Calculated properties

crystal  space group  method  remark  net spin moment [Bohr magnetons per atom]
Ti₅Te₄  I4/m  DFT (PBE)  -  0.00
CsICl2  Pbcn  r2SCAN+rVV10  -  0.00
Cs₂SrCaTh₂Cl₁₄  Cmcm  r2SCAN+rVV10  -  0.00
LaCrSe₃  Pnma  r2SCAN meta-GGA  -  0.00
zirconium dodecaboride  Fm3̄m  DFT (PBE)  -  0.00
YPt₂Si  Cmcm  DFT (PBE)  -  0.00
beryllium metaphosphate  P4₃2₁2  PBE0  -  0.00
AgCdF4  C2/m  r2SCAN meta-GGA  -  0.00
vanadyl hydroxide  C2/c  r2SCAN+U+rVV10  the magnetic order is undecided  0.17
Ca₆AgAl  Pmn2₁  DFT (PBE)  -  0.00
KFe3O6  Cmcm  r2SCAN+U  -  0.00
alpha-IrSn₄  -  r2SCAN meta-GGA  -  0.00
ZnMnWBr₇  C2  r2SCAN+U+rVV10  -  0.00
CsHgClF₂  I4/mcm  r2SCAN meta-GGA  -  0.00
Pb2FeWO6  R-3  r2SCAN+rVV10  -  0.40
lead metaantimonate  P3̄1m  DFT (PBE)  -  0.00
MgCd2Bi2  P-3m1  r2SCAN meta-GGA  -  0.00
LiLuO₂  Pca2₁  r2SCAN meta-GGA  -  0.00
LiLu₅Ti₂O₁₂  P1̄  r2SCANh  -  0.00
lithium tetracyanoborate  P4̄3m  HSE06 hybrid DFT  -  0.00
Tl4InO2Br3  P-4m2  r2SCAN+rVV10  -  0.00
K₂PdBrF₃  Pmc2₁  r2SCAN+rVV10  -  0.00
Co5F12  P-1  r2SCAN+U  the magnetic order is undecided  0.53
Ba₃MnSe₅  P6₃/m  r2SCAN+rVV10  -  0.00
pyrite-type copper diselenide  -  r2SCAN meta-GGA  -  0.00
MgP₂N₄  I4̄  r2SCAN meta-GGA  -  0.00
HfTi₂N₃Cl₃  Pmmn  r2SCAN meta-GGA  -  0.00
TiTe2O6  P21/c  r2SCAN meta-GGA  -  0.00
CoFe(AsO₄)₂  P4̄  r2SCAN+U  -  0.08
LiV3O6  Pnnm  r2SCAN meta-GGA  -  0.40
sulvanite-type copper tantalum selenide  -  r2SCANh  -  0.00
YMn₄Ni₂Ge₂  I4/mmm  r2SCAN+rVV10  -  1.87